crystal & symmetry & system & theory & remark & result \\
\hline
amorphous gallium zinc oxide with an atomic Ga:Zn ratio of 5:1 & - & Ga atom (bonded to 5 O; to 4 O without the defect; 2.92 Å from the defect) at interstitial H (charge +1; as a hydroxyl; nearest metals Ga at 2.3 Å, Ga at 2.4 Å, Ga at 2.7 Å, Ga at 2.9 Å and Ga at 3.0 Å) & r2SCAN & not checked against measurements; a learned potential made the glass; without the cell's charged background, about 0.2 eV higher per unit of positive charge; with the core hole its sign may differ & initial-state Ga 1s binding-energy shift (relative to its element's mean in the defect-free film) 0.08 eV; initial-state Ga 1s binding-energy shift (relative to the same atom without the defect) 0.36 eV \\
amorphous indium gallium oxide with an atomic In:Ga ratio of 3:1 & - & O atom (bonded to 3 In and 1 Ga at 1.86 to 2.39 Å), no defects, quench #7 & r2SCAN with semicore states & such values missed their lab check; a learned potential made the glass & quadrupole coupling C_Q of ¹⁷O -4.01 MHz \\
rhombohedral AlLaO$_3$ & R$\bar{3}$c, No. 167 & Si dopant on an O site, Δμ$_i$ = 0 for all elements, relative to the elemental phases & rev-vdW-DF2 with HSE06 band edges & an unsure finite-size correction; not checked against measurements & formation energy with Fermi level in mid gap 9.81 eV; most stable charge with Fermi level in mid gap 4 e \\
c-C(CH$_2$CH$_3$)(SiI)CHCHCHCH on CoSi$_2$(110) with mixed Co/Si termination & - & - & rev-vdW-DF2 & - & Si-I bond length within the adsorbate 2.65 Å \\
hydrogen-terminated germanium (111) with one Ge-H bond per top-layer atom & - & etch step (*Ge)SiCl3 + HF(g) → *GeH + SiCl3F(g) (HF breaking the last Si-Ge back bond), supercell cross-section 1.25 nm² & transition-state theory on HSE06-D3(BJ)//r2SCAN+rVV10 with a ωB97M-V cluster correction & r2SCAN+rVV10 missed its lab check on barriers & log10 of the rate of crossing the barrier in s⁻¹ (from the gas at 1 Torr, per free site, 25 °C) -26.9; log10 of the rate of crossing the barrier in s⁻¹ (from the gas at 1 Torr, per free site, 250 °C) -14.1; log10 of the rate of crossing the barrier in s⁻¹ (from the gas at 1 Torr, per free site, 600 °C) -7.3; log10 of the rate constant of crossing the barrier in s⁻¹ (from the adsorbed state, 25 °C) -20.5 \\
rearranged form of fluorinated monoclinic HfO2(-111), with F, then modified (O replaced by 2 F: 4.6 per nm²) & - & recoil ejection of HfF4 from the surface, whole HfF$_4$ group kicked away from the surface along its normal, ligands shared with neighbours included, 2 Hf-F and 2 F-Hf surface bonds, Hf 1.26 Å below the topmost atom, 1.31 nm² slab cell at 0 K, single trajectory, 4.253 eV recoil & r2SCAN molecular dynamics & may be off, as the trajectory didn't conserve energy well & largest displacement in the slab (as the HfF4 comes clear) 0.97 Å \\
low quartz (SiO$_2$) & - & Ge dopant on a Si site paired with Cu in an interstitial position, charge +1, atom: Ge with 4 O at 1.71 to 1.79 Å, part of the defect & r2SCAN & - & Bader charge of Ge (ground state) 2.57 e \\
amorphous gallium zinc oxide with an atomic Ga:Zn ratio of 1:5 & - & Zn atom (bonded to 4 O; 2.46 Å from the defect) at interstitial H (charge +1; as a hydroxyl; nearest metals Zn at 2.3 Å, Zn at 2.3 Å, Zn at 2.5 Å, Zn at 2.6 Å and Zn at 2.6 Å) & r2SCAN & not checked against measurements; a learned potential made the glass; without the cell's charged background, about 0.2 eV higher per unit of positive charge; with the core hole its sign may differ & initial-state Zn 1s binding-energy shift (relative to its element's mean in the defect-free film) 0.28 eV; initial-state Zn 1s binding-energy shift (relative to the same atom without the defect) 0.24 eV \\
CuAu-ordered Ga$_{0.5}$Al$_{0.5}$As & - & Au dopant on a Ga site, atomically ordered alloy & DD-RSH-CAM & - & zero phonon line (hole capture at charge -2) 1.01 eV; relaxation energy (hole capture at charge -2) 0.13 eV; mean phonon energy (hole capture at charge -2) 31 meV; lower bound on the Huang Rhys factor (hole capture at charge -2) 4.2; classical barrier to nonradiative capture (hole capture at charge -2) 1.53 eV; emission peak if radiative (hole capture at charge -2) 0.89 eV \\
P42/nmc tetragonal Hf$_{0.25}$Zr$_{0.75}$O$_2$ containing 3.12% silicon on the metal sites & - & no applied stress, one SQS realization with cell contents Zr$_{24}$Hf$_7$SiO$_{64}$ & r2SCAN & the same calculation in r2SCAN+rVV10 missed its lab check; the tetragonal cell is distorted, and is tetragonal only on average & mean static permittivity (at fixed strain) 43.6; lowest principal static permittivity (at fixed strain) 18.6; middle principal static permittivity (at fixed strain) 49.1; highest principal static permittivity (at fixed strain) 63.1 \\
the reaction IrCl(CO)3(g) + Zn(C2H5)2(g) → Ir(s) + Zn(C2H5)Cl(g) + 1/2 C2H4(g) + 1/2 C2H6(g) + 3 CO(g) & - & - & ωB97M(2) with measured sublimation enthalpies & the same calculation in ωB97M-V missed its lab check & reaction enthalpy at 298 K 0.83 eV \\
bare hexagonal La2O3(0001) & - & etch step Br2(g) → Br and Br, at the surface (Br2 breaking its Br-Br bond), 1.20 nm² cell & r2SCAN+rVV10 & not checked against measurements & adsorption energy before reaction (negative if bound) -1.24 eV; reaction energy (from the separated reactants to the product) -1.13 eV \\
SiHCl$_3$(ads) → SiHCl$_2$(ads) + Cl(ads) on Si-terminated NbSi$_2$(10$\bar{1}$2), N(CH$_3$)$_2$-precovered at 3.9 nm⁻² & - & cell cross-section 1.53 nm^2 & harmonic transition-state theory on RPBE//rev-vdW-DF2 & the barrier may be too low, as DFT didn't follow the whole path; the reactant is unbound in this method, so this means little & log10 of the forward rate constant in s⁻¹ (200 °C) -8.4; log10 of the forward rate constant in s⁻¹ (300 °C) -4.7; log10 of the forward rate constant in s⁻¹ (400 °C) -2.1 \\
amorphous multicomponent oxide with In, Ga and Zn cations in a mole ratio of 1:1:2 & - & O atom (bonded to 2 Ga and 1 Zn; 3.04 Å from the defect) at an O vacancy holding one H (charge -1; as H on metal; the missing O was bonded to 1 In, 1 Ga and 2 Zn; nearest metals In at 1.6 Å, Ga at 1.6 Å, Zn at 2.5 Å, Ga at 2.9 Å and Zn at 2.9 Å) & r2SCAN & not checked against measurements; a learned potential made the glass; metals trap two of the electrons, and in HSE06 such forms are almost never as stable as charge +1; without the cell's charged background, about 0.2 eV higher per unit of positive charge; with the core hole its sign may differ & initial-state O 1s binding-energy shift (relative to its element's mean in the defect-free film) -0.17 eV; initial-state O 1s binding-energy shift (relative to the same atom without the defect) -0.23 eV \\
reaction of ReF₆ with H₂O₂ to form Re(OOH)F₅ and HF in the gas phase & - & - & transition-state theory with Eckart tunneling on PW6B95-D3(BJ)//ωB97X-D3(BJ) & the same calculation in ωB97M-V missed its lab check on rates; strong spin-orbit coupling is left out & log10 of the rate constant in cm³ molecule⁻¹ s⁻¹ (100 °C, high-pressure limit) -22.4; log10 of the rate constant in cm³ molecule⁻¹ s⁻¹ (200 °C, high-pressure limit) -20.7; log10 of the rate constant in cm³ molecule⁻¹ s⁻¹ (300 °C, high-pressure limit) -19.5; log10 of the rate constant in cm³ molecule⁻¹ s⁻¹ (400 °C, high-pressure limit) -18.7 \\
monoclinic ZrO$_2$ & - & Hf dopant on a Zr site paired with an O self-interstitial, charge -1, spin 1/2, about C1 symmetry, nucleus: Zr with 8 O at 2.07 to 2.33 Å, 2.11 Å from the atom with the most spin & HSE06 & this charge is never the stable one; the isotropic part is numerically unsure by about 3 MHz; the isotropic part lacks core polarization & isotropic ⁹¹Zr hyperfine coupling a 15.4 MHz \\